{"formula": "WMoO6", "sg": "P21/m", "case": "+1% biaxial strain in the (001) plane", "xc": "rev-vdW-DF2", "calculated min. direct gap [eV]": 2.174}